Calculated properties

Q: What does r2SCAN give for the (101) surface of Ca2Ir3PdGa4 (P-4m2) (ending in PdGa over IrGa)?
A: The work function Φ is 4.6 eV.

Task: estimate the r2SCAN result for the (101) facet of Ti2Cu (I4/mmm, #139) (terminated by half a layer of Cu, with Ti beneath).
Answer: change in distance of the outermost Cu atoms from the slab midplane on relaxation -0.07 Å